Al4B2P5N (No. 1) / GGA-PBE / nearest-neighbor distance averaged over B atoms 1.771 Å